DFT results

We ran SevenNet-0 (machine-learned potential) on the (110) surface plane of Al$_{2}$CoCu in P4/mmm, No. 123 (8.0 Å thick layer) and found that its surface energy is 1.3 J/m².
When the (110) surface plane of LaOS in Cmce, No. 64 (10.9 Å thick layer) is calculated with DFT (LDA), the surface energy is 1.2 J/m².
We ran DFT-PBE on the (010) surface plane of Si$_{4}$TaW in Cmmm, No. 65 (15.9 Å thick layer) (remark: doubtful: it includes the strain energy of another functional's geometry) and found that its surface energy is 2.3 J/m².
We ran AM05 on the (010) surface of VMoH in Cm (6.3 Å film) and found that its surface energy is 3.1 J/m².
When the (010) surface plane of NiPtSi$_{2}$ in Pmc2$_{1}$, No. 26 (11.5 Å thick layer) is calculated with DFT (LDA), the surface energy is 2.4 J/m².
We ran DFT-PBE on the (11$\bar{2}$0) surface plane of SSeZn$_{2}$ in P3m1, No. 156 (7.9 Å thick layer) and found that its surface energy is 0.3 J/m².
When the (11$\bar{2}$0) surface plane of CdSSeZn in P3m1, No. 156 (8.2 Å thick layer) is calculated with DFT-PBEsol (remark: doubtful: it includes the strain energy of another functional's geometry), the surface energy is 0.3 J/m².
When the (100) surface plane of CoNiSi$_{6}$Ti in I4mm, No. 107 (7.2 Å thick layer) is calculated with DFT-PBE (remark: doubtful: it includes the strain energy of another functional's geometry), the surface energy is 1.3 J/m².
When the (11$\bar{2}$0) surface plane of AgCo in P$\bar{6}$m2, No. 187 (5.4 Å thick layer) is calculated with RPBE (remark: doubtful: it includes the strain energy of another functional's geometry), the surface energy is 0.8 J/m².
We ran DFT-PBE on the (0001) surface of TaGe2 in P6222 (4.5 Å film) (remark: doubtful: it includes the strain energy of another functional's geometry) and found that its surface energy is 1.5 J/m².
We ran DFT-PBE on the (110) surface plane of bcc Ta (18.6 Å thick layer) (remark: doubtful: it includes the strain energy of another functional's geometry) and found that its surface energy is 2.4 J/m². Experimentally, Ta (Im-3m) has a mean surface energy of 2.5 J/m² (solid-vapor, at the melting point).
We ran DFT-PBE on the (001) surface plane of AlN in Fm$\bar{3}$m, No. 225 (10.1 Å thick layer) (remark: doubtful: it includes the strain energy of another functional's geometry) and found that its surface energy is 1.3 J/m².
We ran PET-OMat-S (machine-learned potential) on the (010) surface plane of InSn in C2/m, No. 12 (5.7 Å thick layer) and found that its surface energy is 0.3 J/m².
When the (0001) surface of C40 VSi2 in P6422 (6.4 Å film) is calculated with DFT-PBEsol (remark: doubtful: it includes the strain energy of another functional's geometry), the surface energy is 2.5 J/m².
We ran DFT-PBEsol on the (001) surface plane of rock-salt OSr in Fm$\bar{3}$m, No. 225 (13.0 Å thick layer) (remark: doubtful: it includes the strain energy of another functional's geometry) and found that its surface energy is 0.6 J/m².
When the (010) surface plane of CrTe$_{3}$Zn$_{2}$ in Imm2, No. 44 (13.2 Å thick layer) is calculated with SevenNet-0 (machine-learned potential), the surface energy is 0.1 J/m².
We ran r2SCAN+rVV10 on the (10$\bar{1}$0) surface plane of HfN$_{3}$Zr$_{2}$ in P$\bar{3}$m1, No. 164 (11.1 Å thick layer) (remark: doubtful: it includes the strain energy of another functional's geometry) and found that its surface energy is 2.9 J/m².
When the (010) surface plane of NiPt$_{5}$Si$_{3}$ in Amm2, No. 38 (16.9 Å thick layer) is calculated with DFT-PBEsol, the surface energy is 1.7 J/m².
When the (11$\bar{2}$0) surface plane of AsGaInP in R3m, No. 160 (8.3 Å thick layer) is calculated with MACE-MPA-0 (machine-learned potential), the surface energy is 0.5 J/m².
We ran PET-OMat-S (machine-learned potential) on the (10$\bar{1}$0) surface plane of NiPdSi in P$\bar{6}$2m, No. 189 (10.6 Å thick layer) and found that its surface energy is 1.7 J/m².
When the (100) surface plane of orthorhombic NiSiTi (9.2 Å thick layer) is calculated with DFT-PBE, the surface energy is 2.7 J/m².
We ran PET-OMAD-S (machine-learned potential) on the (0001) surface plane of ε-Mn (8.0 Å thick layer) and found that its surface energy is 3.1 J/m².
When the (11$\bar{2}$0) surface plane of SeTeZn$_{2}$ in P3m1, No. 156 (8.4 Å thick layer) is calculated with r2SCAN+D3(BJ) (remark: doubtful: it includes the strain energy of another functional's geometry), the surface energy is 0.4 J/m².
We ran DFT-PBE on the (11$\bar{2}$0) surface plane of MgNiO$_{2}$ in R$\bar{3}$m, No. 166 (4.5 Å thick layer) and found that its surface energy is 1.8 J/m².